Compound	Case	Theory	Remark	Result
clean anatase TiO2(101)	surface Ti atom (bonded to 5 O, and to S of the adsorbate; 0.7 Å below the adsorbate-free surface's top heavy atom) beside intact adsorbed H2S, coverage 0.86 × 10¹⁴ cm⁻²	PBEsol ΔSCF on r2SCAN+rVV10 geometries	its lab check passed, but had no case like this; its calibration, in a metal, may not carry over; less sure for a transition metal in a compound	binding energy E_b of the titanium 2p3/2 level with respect to the vacuum level of the surface without adsorbates (calibrated to one measured line) 462.92 eV
clean (100)-oriented TiN surface	surface Ti atom (bonded to 5 N, and to F of the adsorbate; 0.1 Å below the adsorbate-free surface's top heavy atom; one of 2 alike) beside intact adsorbed CF2, coverage 0.86 × 10¹⁴ cm⁻²	RPBE ΔSCF on r2SCAN+rVV10 geometries	its lab check passed, but had no case like this; its calibration, in a metal, may not carry over	Ti 2p3/2 BE (vs. E_F, one-point calibration to experiment) 454.79 eV